At the ωB97X-D3(BJ) level, gaseous ReH3 (name: rhenium trihydride) (remark: a ground state's spin is unsure) shows a shortest center-to-ligand Re-H distance of 1.680 angstrom, a largest Re–H separation between centre and ligand of 1.770 angstrom, a smallest H–Re–H bond angle of 83 degrees and a largest hydrogen–rhenium–hydrogen bond angle of 139 degrees.